{"formula": "C18H8B2N4O4", "sg": "P-1", "xc": "rVV10", "lowest Γ-point phonon frequency excluding acoustic modes (imaginary reported as negative) [1/cm]": 41.41}
{"formula": "Sr3Sc2ZrO9", "sg": "P-3m1", "xc": "MACE-MPA-0 (machine-learned potential)", "lowest Γ-point phonon frequency excluding acoustic modes (imaginary reported as negative) [1/cm]": -135.7}
{"formula": "Fe3Co2Pt", "sg": "P-3m1", "xc": "EAM (force field)", "lowest Γ-point phonon frequency excluding acoustic modes (imaginary reported as negative) [1/cm]": 120.9}
{"formula": "SrCaRu2O6", "sg": "C2/m", "xc": "SevenNet-0 (machine-learned potential)", "lowest Γ-point phonon frequency excluding acoustic modes (imaginary reported as negative) [1/cm]": 57.81}
{"formula": "K2AgCuTe2", "sg": "P-6m2", "xc": "r²SCAN", "lowest Γ-point phonon frequency excluding acoustic modes (imaginary reported as negative) [1/cm]": 33.64}
{"formula": "LaGdNi4Ga2", "sg": "P-6m2", "xc": "r²SCAN", "lowest Γ-point phonon frequency excluding acoustic modes (imaginary reported as negative) [1/cm]": 54.02}
{"formula": "Na3InCl6", "sg": "R-3", "xc": "GGA-PBEsol", "lowest Γ-point phonon frequency excluding acoustic modes (imaginary reported as negative) [1/cm]": 74.71, "relative permittivity εr (electronic contribution, averaged over directions)": 2.808, "polarization-averaged long-wavelength refractive index": 1.676, "ne − no": 0.046}
{"formula": "PdCu4Mg3Zn", "sg": "Fmm2", "xc": "PET-MAD-S 1.6 (machine-learned potential)", "lowest Γ-point phonon frequency excluding acoustic modes (imaginary reported as negative) [1/cm]": 90.42}
{"formula": "Au2NiSn", "sg": "P4/mmm", "xc": "GGA-PBEsol", "lowest Γ-point phonon frequency excluding acoustic modes (imaginary reported as negative) [1/cm]": 23.58}
{"formula": "PdCo2NiGe4", "sg": "Pm", "xc": "MACE-MPA-0 (machine-learned potential)", "lowest Γ-point phonon frequency excluding acoustic modes (imaginary reported as negative) [1/cm]": 91.22}
{"formula": "In2AlSb3", "sg": "Imm2", "xc": "PET-OMat-S+D3(BJ) (machine-learned potential)", "lowest Γ-point phonon frequency excluding acoustic modes (imaginary reported as negative) [1/cm]": 38.89}
{"formula": "RbInS2", "sg": "R-3m", "xc": "GGA-PBEsol", "lowest Γ-point phonon frequency excluding acoustic modes (imaginary reported as negative) [1/cm]": 70.70}